Computed values

RuO4 in C2/c, -3% biaxial strain in the (100) plane | r²SCAN+D3(BJ) | effective mass of electrons 2.26 m_e
HfH4 in #15, at 2 GPa | r²SCAN+rVV10 | mean atomic volume 6 A^3/atom